| Crystal | Symmetry | Functional | 11 component of the elastic stiffness tensor in Voigt notation [GPa] | 12 component of the elastic stiffness tensor in Voigt notation [GPa] | 13 component of the elastic stiffness tensor in Voigt notation [GPa] | 33 component of the elastic stiffness tensor in Voigt notation [GPa] | 44 component of the elastic stiffness tensor in Voigt notation [GPa] | 14 component of the elastic stiffness tensor in Voigt notation [GPa] |
|---|---|---|---|---|---|---|---|---|
| KLaTe2 | R-3m | r2SCAN+rVV10 | 56.9 | 16.1 | 18.7 | 39.5 | 20.1 | 8.4 |